{"compound": "Ni5Co2Mn", "space_group": "Fmm2, No. 42", "method": "DFT (r2SCAN)", "field gradient Vzz (Mn) [×10²¹ V/m²]": -0.92, "field gradient's asymmetry (Mn)": 0.05, "quadrupole coupling size (Mn) [MHz]": 7.35, "highest NQR line (Mn) [MHz]": 2.20, "field gradient Vzz (Co) [×10²¹ V/m²]": -2.34, "field gradient's asymmetry (Co)": 0.10}
{"compound": "C3H7MnNO6", "space_group": "Pna21, No. 33", "method": "r2SCAN+U+rVV10", "gap slope with pressure [meV/GPa]": -115, "calculated gap slope with log volume [eV]": 3.45, "calculated least direct gap slope with log volume [eV]": 3.70, "log moment slope with log volume": 0.02, "hydrostatic bulk modulus [GPa]": 30.1}
{"compound": "CuAg2PTe4", "space_group": "I-4, No. 82", "method": "r2SCAN+rVV10", "energy of formation [eV per atom]": 0.02}
{"compound": "WSrF6", "space_group": "P-1, No. 2", "method": "r2SCAN+U", "bulk modulus [GPa]": 31}
{"compound": "Sb4PTe7", "space_group": "P-3m1", "method": "r2SCAN+rVV10", "states at the Fermi level per eV per atom of its element (Sb 5s)": 0.028, "states at the Fermi level per eV per atom of its element (Sb 5p)": 0.30, "states at the Fermi level per eV per atom of its element (P 3p)": 0.94, "states at the Fermi level per eV per atom of its element (Te 5s)": 0.024, "states at the Fermi level per eV per atom of its element (Te 5p)": 0.22}
{"compound": "Ca2LaInTe4", "space_group": "P2/m", "method": "r2SCAN+rVV10", "permittivity at 633 nm (ε1)": 11, "permittivity at 633 nm (ε2)": 3.0}
{"compound": "CrVO4-type titanium(III) orthophosphate", "method": "r2SCAN+U", "net moment [μB per atom]": 0.00}
{"compound": "Au2NiSc", "space_group": "I-4m2, No. 119", "method": "DFT (r2SCAN)", "nearest neighbours (Ni–Au) [Å]": 2.79, "nearest neighbours (Sc–Au) [Å]": 2.79}
{"compound": "europium dihydride", "space_group": "Pnma, No. 62", "method": "r2SCAN shifted to the HSE06 gap", "refractive index at 589 nm (along a)": 3.48, "refractive index at 589 nm (along b)": 3.22, "refractive index at 589 nm (along c)": 3.91}
{"compound": "Pd2KO3", "space_group": "R-3m, No. 166", "method": "DFT (r2SCAN)", "elastic constant (C11) [GPa]": 150, "elastic constant (C12) [GPa]": 58.6, "elastic constant (C13) [GPa]": 34.6, "elastic constant (C33) [GPa]": 98.5, "elastic constant (C44) [GPa]": 17.6, "elastic constant (C14) [GPa]": 3.0}
{"compound": "Zn2(HPO3)2·5H2O", "space_group": "P-1, No. 2", "method": "r2SCAN + spin-orbit coupling", "r2SCAN gap with the coupling [eV]": 5.73}
{"compound": "TaAlMg2N4", "space_group": "Pmn21, No. 31", "method": "DFT (r2SCAN)", "cohesive energy with spin-orbit coupling [eV/atom]": 5.56}
{"compound": "RhCaTlF6", "space_group": "Imma, No. 74", "method": "DFT (r2SCAN)", "mean electron mass [electron masses]": 2.30}
{"compound": "Rb3Mn2Br7", "space_group": "I4/mmm", "method": "hybrid DFT (HSE06)", "calculated least direct gap [eV]": 4.66}
{"compound": "Al2HfGe", "space_group": "I4/mmm, No. 139", "method": "DFT (r2SCAN)", "shear modulus [GPa]": 73.1, "Young's modulus [GPa]": 182, "Poisson ratio": 0.24, "density [g/cm³]": 7.50, "hydrostatic bulk modulus [GPa]": 117, "universal anisotropy index": 0.65}
{"compound": "Sn2AgYS4", "space_group": "P2/m, No. 10", "method": "DFT (r2SCAN)", "distance to the next valence band [eV]": 1.10}